DFT results

Q: What does LAK give for an As-on-Se substitution (AsSe) in NaCl-type MgSe (1 in 16) (remark: doubtful: it includes the strain energy of another functional's geometry)?
A: The substitution energy E_sub is 3.04 eV.

Task: estimate the r2SCAN+rVV10 result for a Si-on-Pb substitution (SiPb) in Cl1 La5 Pb3 in P6_3/mcm (1 in 12).
Answer: substitution energy E_sub 0.43 eV

Q: What does DFT-PBEsol give for a Zn-on-Co substitution (ZnCo) in Co1 Cu1 La1 Si2 in I-4m2 (1 in 5)?
A: The substitution energy E_sub is -0.07 eV.

Q: What does DFT-PBEsol give for an Y-on-Sr substitution (YSr) in cubic SrF2 in Fm-3m (1 in 8)?
A: The substitution energy E_sub is 1.91 eV.